SrO (P63/mmc) / LDA (VWN) / computed bandgap 2.91 eV [measured: SrO (Fm-3m): band gap = 5.8 eV]
AgGaS₂ (silver gallium sulfide) (P4̄m2) / r²SCAN / bulk modulus B0 69 GPa [measured: AgGaS2 (I-42d): bulk modulus = 60 GPa (isothermal, static compression)]
Au₂Ba₂GaSn (Pmc2₁), 1 + 1 superlattice / HSE06 / computed bandgap 0.00 eV
CoFe₆MnNi₂Pd₂ (Pm), 2 + 2 superlattice / PBEsol (remark: doubtful) / N(E) within ~0.4 eV of EF 0.990 states/eV per atom / electron spin polarization in an energy window around EF -22.38 % / max. atomic spin moment ms 2.720 μB
AgBaS₂ (Cmcm) / LDA / enthalpy of formation -1.25 eV/atom
AlBGa₂P₃Sb (P3m1), 2 + 2 superlattice / PBEsol / N(E) within ~0.4 eV of EF 0.186 states/eV per atom
PbS₆SnTh₂ (P1̄), 2 + 2 superlattice / PBEsol / enthalpy of formation -1.40 eV/atom
CoCr₃Nb₂ (R3̄m) / r²SCAN (remark: doubtful: the cells may be in different spin or electronic states, so their differences needn't come from the stated change) / N(E) within ~0.4 eV of EF 1.293 states/eV per atom
Pd3Se (Cmcm) / PET-MAD-S 1.6 (machine-learned potential) / volume 16.5 Å³ per atom
ScInTe2 (P-3m1), 3 + 3 superlattice / optPBE-vdW / volume 31.3 Å³ per atom
ordered CaSi₀.₅Ge₀.₅O₃ (R3̄m), 2 + 2 superlattice / HSE06 / computed bandgap 3.96 eV
Ta₂TiW (P4/mmm) / PBEsol / bulk modulus B0 193 GPa